formula	symmetry	functional	remark	elastic constant C13 [GPa]	elastic constant C33 [GPa]	elastic constant C44 [GPa]	largest spin moment on one atom [μB]	Poisson's ratio (Hill average)	longitudinal speed of sound in a polycrystal [km/s]
Mg$_5$CuNi$_2$O$_8$	P4/mmm	r2SCAN	doubtful	118.8	313.3	123.0	1.687	0.242	8.315